Simulation summary

orthorhombic Zr₂NbCN₂ (#44), O on the N site (site 1 of 2), O doping level: 25%
functional: PBEsol+SOC
electronic density of states near the Fermi level (within about 0.4 eV): 0.395 states/eV per atom

3C-carborundum (#216), (110) surface plane, 6.2 Å layer with hydrogen surface passivation
functional: HSE06+D3(BJ)
calculated bandgap energy: 3.4 eV
measured: bulk SiC (β (cubic, diamond-type), F-43m): band gap = 2.2 eV